| compound | case | theory | remark | QCC C_Q for In-115 [MHz] |
|---|---|---|---|---|
| amorphous InGaZnO4 | In atom (bonded to 6 O at 2.12 to 2.30 Å), defect-free, quenched sample 2 | LAK on r²SCAN geometries | such values missed their lab check, which had only other elements; a learned potential made the glass | 113 |